Computed values

| Crystal | Symmetry | Functional | Bulk modulus [GPa] |
|---|---|---|---|
| LaZr3 | P4/mmm | DFT-PBEsol | 66 |
| Cu2Ir | Cmcm | MACE-MPA-0 (machine-learned potential) | 177 |
| YSAt | P21/m | DFT-PBEsol | 12 |
| LuGaAl2Se6 | R3m | MACE-MPA-0+D3(BJ) (machine-learned potential) | 42 |
| AgInGa4Te3SSe4 | Cm | DFT-PBEsol | 36 |
| La4SnSe2S | I4/mmm | DFT-PBEsol | 70 |
| Ba2AuP | Fm-3m | DFT-PBEsol | 44 |
| MgCuAgSiSe4 | I-4 | PBEsol+D3(BJ)-ATM | 68 |
| Li2CaThTe4 | P2/m | DFT-PBEsol | 33 |
| W2NiAl3 | R-3m | DFT-PBEsol | 208 |
| Ca2PdO4 | Cmmm | SevenNet-l3i5 (machine-learned potential) | 94 |
| Cd2Zn2S3Se | Amm2 | Stillinger-Weber (force field) | 69 |